Simulation summary

## Fe2CoNiB4 (space group Pm), 2 + 2 superlattice
GGA-PBE results
average distance d_avg from Co to the 7 nearest atoms: 2.118 Å
average distance d_avg from Ni to the 7 nearest atoms: 2.156 Å

## FeCoNi2B4 (space group Pmm2), (2+2) SL
LDA results
average distance d_avg from Co to the 7 nearest atoms: 2.097 Å